Calculated properties

With r²SCAN, we obtain for the (11$\bar{2}$0) trigonal In$_{2}$GeSTe$_{2}$ surface [P3m1] (6.2 Å slab) a γ$_{surf}$ of 0.19 J/m2. With rev-vdW-DF2, we obtain for the neutral hydrogen self-interstitial in tetragonal YLiB$_{4}$H$_{16}$ [P$\bar{4}$2m] (calculated in a cell of 44 atoms) a net spin magnetic moment per cell of 1 μB and a largest local spin magnetic moment μ$_{spin}$ of 0.323 μB. Calculations on tetragonal Cu$_{3}$CoSc$_{4}$ [P4/mmm] with r²SCAN yield a N(E) within ~0.4 eV of E$_{F}$ of 0.653 states/eV per atom, a spin polarisation in the vicinity of the Fermi level of 3.60 % and a largest local spin magnetic moment μ$_{spin}$ of 1.300 μB. Calculations on titanium-site zirconium (site 4 of 4) in tetragonal Ti$_{4}$Hf$_{3}$N$_{7}$ [I4mm] (12.5% Zr-doped) with HSE06 yield a N(E) within ~0.4 eV of E$_{F}$ of 0.308 states/eV per atom. With LDA, we obtain for tetragonal In$_{4}$RbI$_{5}$ [I4/m] an atomic volume of 39.4 Å3/atom. Calculations on the (010) orthorhombic HgTlCl$_{3}$ surface [Pnma] (8.6 Å slab) with MS1 (remark: doubtful: it includes the strain energy of another functional's geometry) yield a γ$_{surf}$ of 0.06 J/m2. With PBEsol, we obtain for silicon-site aluminum in tetragonal RhScLaSi$_{2}$ [I$\bar{4}$m2] (substitution level 1/10) a N(E) within ~0.4 eV of E$_{F}$ of 0.434 states/eV per atom. With r²SCAN, we obtain for a neutral barium monovacancy (9-fold site) in trigonal Fe$_{2}$LaBa$_{3}$O$_{9}$ [P$\bar{3}$m1] (calculated in a cell of 30 atoms) an average outward displacement of the defect's nearest neighbors of 0.028 Å and a largest atomic shift in the host crystal of 0.138 Å. With r²SCAN, we obtain for monoclinic Lu$_{3}$YCa$_{2}$O$_{8}$ [Cm] a mean interatomic distance between lutetium and its 6 nearest neighbouring atoms of 2.249 Å and a mean interatomic distance between yttrium and its 6 nearest neighbouring atoms of 2.280 Å. With PBEsol, we obtain for the (101) tetragonal Al$_{3}$Cu$_{2}$Ni surface [P4/mmm] (11.2 Å slab) a vacuum work function of 4.31 eV. Calculations on iridium-site palladium in hexagonal IrLa$_{2}$Ge$_{3}$ [P6/mmm] (substitution level 1/4) with r²SCAN yield a substitutional energy of -0.37 eV. With LDA, we obtain for Zn substituting for Si in stishovite (SiO2) [P42/mnm] (1 in 8) a substitutional energy of 8.06 eV. With SevenNet-0 (machine-learned potential), we obtain for Sr2SO5 [C2] an atomic volume of 15.4 Å3/atom. With r2SCAN+SOC, we obtain for the (100) tetragonal SnGe$_{4}$C surface [I$\bar{4}$m2] (H-passivated thin film, t = 5.7 Å) (remark: doubtful: it includes the strain energy of another functional's geometry) a surface formation energy with respect to the bulk and H$_{2}$ molecules of -0.147 J/m2. With r²SCAN, we obtain for tetragonal Al$_{5}$Ir$_{4}$Ta [P4/mmm] a N(E) within ~0.2 eV of E$_{F}$ of 0.214 states/eV per atom. With MACE-MPA-0 (machine-learned potential), we obtain for tetragonal NbHf$_{2}$Ge [P4/mmm] (remark: without LO-TO splitting) an ω$_{max}$(Γ) of 185 1/cm.